Calculated properties

crystal	symmetry	case	experiment	theory	remark	result
GaCu2AuS4	I-42m	biaxial ε∥ = +2%, (001) plane	-	MS-PBEl	-	589 nm reflectivity 4.703 %; 589 nm refractive index 1.464; extinction coefficient at 589 nm 0.272; 193 nm refractive index 2.147; extinction coefficient at 193 nm 1.376
Zn2Au2Pd	R-3m	-	-	GGA-PBEsol	-	589 nm reflectivity 67.61 %; 589 nm refractive index 1.487; extinction coefficient at 589 nm 3.490; extinction coefficient at 193 nm 1.638
HgPb3Te4	P4/mmm	at 8 GPa	-	SCAN	-	589 nm reflectivity 68.37 %; extinction coefficient at 589 nm 5.068; 193 nm refractive index 1.153; extinction coefficient at 193 nm 1.500
Mo3Cr4	C2/m	-	-	r²SCAN	-	589 nm reflectivity 64.44 %; 589 nm refractive index 4.251; 193 nm refractive index 0.805
In2ZnSiO4	C2/m	-	-	r²SCAN	-	589 nm reflectivity 37.99 %; 589 nm refractive index 3.195; extinction coefficient at 589 nm 1.736; 193 nm refractive index 1.575; extinction coefficient at 193 nm 0.938
W4IrPtNi2Al8	Fmm2	-	-	r²SCAN	-	589 nm reflectivity 55.49 %; 589 nm refractive index 3.049; 193 nm refractive index 1.969; extinction coefficient at 193 nm 2.142
PbZn2Au	P4/mmm	-	-	r²SCAN	-	589 nm reflectivity 85.51 %; 589 nm refractive index 1.402; extinction coefficient at 589 nm 5.739; extinction coefficient at 193 nm 1.806
CoNi3Ge2	P4mm	+2.4% biaxial strain in the (001) plane	-	GGA-PBEsol	-	589 nm reflectivity 58.51 %; 589 nm refractive index 3.032; extinction coefficient at 589 nm 3.602; 193 nm refractive index 1.420; extinction coefficient at 193 nm 1.999
ReMoS4	P-6m2	-	-	rMS-RPBEl	-	589 nm reflectivity 36.13 %; 589 nm refractive index 3.897; extinction coefficient at 589 nm 0.651; 193 nm refractive index 1.887; extinction coefficient at 193 nm 2.362
Hf3Nb3Ge2Si	P-62m	-	-	mBEEF	-	589 nm reflectivity 60.02 %; 589 nm refractive index 4.001; extinction coefficient at 589 nm 3.876; 193 nm refractive index 1.723; extinction coefficient at 193 nm 2.016
TcPb2O4	I4/mmm	-	-	r²SCAN+rVV10	-	589 nm reflectivity 26.75 %; 589 nm refractive index 2.825; extinction coefficient at 589 nm 0.893; 193 nm refractive index 1.974; extinction coefficient at 193 nm 1.956
Na2SnCl4I2	I4/mmm	-	-	r²SCAN	-	589 nm reflectivity 11.36 %; 589 nm refractive index 2.017; extinction coefficient at 589 nm 0.006; 193 nm refractive index 2.165; extinction coefficient at 193 nm 1.291
TaAu2Pd	Pmmn	-	-	r²SCAN	-	589 nm reflectivity 46.99 %; extinction coefficient at 589 nm 2.408; 193 nm refractive index 1.501; extinction coefficient at 193 nm 2.271
Mg4IrPtAl2	P-6m2	-	-	GGA-PBEsol	-	589 nm reflectivity 54.30 %; 589 nm refractive index 3.095; extinction coefficient at 589 nm 3.213; extinction coefficient at 193 nm 1.745
Y4Si3	I-43d	at 1.5 GPa	-	r²SCAN	-	589 nm reflectivity 48.02 %; 589 nm refractive index 2.908; extinction coefficient at 589 nm 2.665; 193 nm refractive index 1.772; extinction coefficient at 193 nm 2.067
SnHf3	Pm-3m	-	-	LDA	-	589 nm reflectivity 53.88 %; 589 nm refractive index 2.888; extinction coefficient at 589 nm 3.152; 193 nm refractive index 1.469; extinction coefficient at 193 nm 2.789
Cu2MgCaP2	P-3m1	-	-	GGA-PBEsol	-	589 nm reflectivity 47.45 %; 589 nm refractive index 4.433; extinction coefficient at 589 nm 2.056; 193 nm refractive index 1.564; extinction coefficient at 193 nm 1.899
fcc Au	-	-	refractive index 0.19 (at 650 nm, bulk metal)	AM05	-	589 nm reflectivity 54.00 %; 589 nm refractive index 1.343; extinction coefficient at 589 nm 2.487; 193 nm refractive index 1.945; extinction coefficient at 193 nm 1.490
MoCu3	Pmmn	-	-	GGA-PBEsol	-	589 nm reflectivity 56.71 %; 589 nm refractive index 3.198; extinction coefficient at 589 nm 3.454; 193 nm refractive index 1.543; extinction coefficient at 193 nm 1.852
alpha-AuTi	-	biaxial ε∥ = -1.5%, (110) plane	-	r²SCAN+rVV10	-	589 nm reflectivity 55.16 %; 589 nm refractive index 3.700; extinction coefficient at 589 nm 3.304; 193 nm refractive index 1.403; extinction coefficient at 193 nm 2.479
Cu3AsS4	Pc	-	Cu3AsS4 (enargite, Pmn21): refractive index 3.14 (greatest principal value)	GGA-PBEsol	doubtful: it relaxed to a cell whose proportions differ from the given one's by over 8%	589 nm reflectivity 28.57 %; 589 nm refractive index 2.954; extinction coefficient at 589 nm 0.954; 193 nm refractive index 2.009; extinction coefficient at 193 nm 1.935
RbGeO	I4/mmm	-	-	GGA-PBEsol	-	589 nm reflectivity 71.04 %; 589 nm refractive index 0.151; extinction coefficient at 589 nm 0.872; 193 nm refractive index 0.839; extinction coefficient at 193 nm 0.956
Sn4WC5	P3m1	-	-	r²SCAN+rVV10	-	589 nm reflectivity 28.86 %; 589 nm refractive index 3.091; extinction coefficient at 589 nm 0.801; 193 nm refractive index 2.259; extinction coefficient at 193 nm 2.224
AlIn2P3	C2/m	-	-	r²SCAN	-	589 nm reflectivity 49.01 %; 589 nm refractive index 3.955; extinction coefficient at 589 nm 2.544; 193 nm refractive index 1.093; extinction coefficient at 193 nm 2.463
IrLaSbO6	P312	biaxial ε∥ = -1.5%, (0001) plane	-	GGA-PBEsol	-	589 nm reflectivity 18.62 %; 589 nm refractive index 2.508; extinction coefficient at 589 nm 0.145; 193 nm refractive index 2.419; extinction coefficient at 193 nm 1.503
GaCd2AgO4	Fmm2	-	-	SCAN	-	589 nm reflectivity 13.56 %; 589 nm refractive index 2.046; extinction coefficient at 589 nm 0.436; 193 nm refractive index 1.911; extinction coefficient at 193 nm 0.592
MoSnSe4	Cm	at 8 GPa	-	SCAN	-	589 nm reflectivity 50.83 %; 589 nm refractive index 3.004; extinction coefficient at 589 nm 2.899; 193 nm refractive index 1.724; extinction coefficient at 193 nm 2.601
Pd2PtFeMn2	P4mm	[110] axis strained uniaxially by +3%	-	r²SCAN+rVV10	not the ground state	589 nm reflectivity 51.80 %; 589 nm refractive index 2.369; extinction coefficient at 589 nm 2.882; 193 nm refractive index 1.074; extinction coefficient at 193 nm 1.837
wadsleyite (Mg2SiO4)	Imma	at 5 GPa	Mg2SiO4 (β, Imma) at ambient pressure: refractive index 1.702 (polycrystal, at 589 nm, mean index, very fine-grained pseudo-isotropic sample)	HSE06+BSE	-	589 nm reflectivity 7.162 %; 589 nm refractive index 1.731
Ga2B2N3As	P3m1	at 6 GPa	-	r²SCAN+rVV10	-	589 nm reflectivity 68.27 %; 589 nm refractive index 0.962; extinction coefficient at 589 nm 2.877; 193 nm refractive index 1.391; extinction coefficient at 193 nm 1.868
Ni7Co	Fm-3m	biaxial ε∥ = -0.5%, (001) plane	-	GGA-PBEsol	-	589 nm reflectivity 69.04 %; 589 nm refractive index 2.428; extinction coefficient at 589 nm 4.428; 193 nm refractive index 1.032; extinction coefficient at 193 nm 2.160
BiNiPbF	P4/nmm	[001] axis strained uniaxially by +1.5%	-	OFR2	-	589 nm reflectivity 48.82 %; 589 nm refractive index 2.923; extinction coefficient at 589 nm 2.730; 193 nm refractive index 1.101; extinction coefficient at 193 nm 1.844